Computed values

- pair of neutral Ru and Ag atoms in vacuum, lowest electronic state found, relative to the separate atoms: scalar-relativistic CCSD(T) (remark: not checked against measurements) interatomic potential at 1.6 Å 14.98 eV, interatomic potential at 1.8 Å 5.616 eV, interatomic potential at 2 Å 1.208 eV, interatomic potential at 2.2 Å -0.689 eV, interatomic potential at 2.4 Å -1.395 eV
- baddeleyite (zirconium oxide), point defect As_{Zr}, charge -2, spin 1/2, about C1 symmetry: PBEsol on HSE06 geometries (remark: this charge is never the stable one) integrated spin density summed over all As sites 0.51 electrons, integrated spin density summed over all O sites 0.34 electrons, integrated spin density summed over all Zr sites 0.15 electrons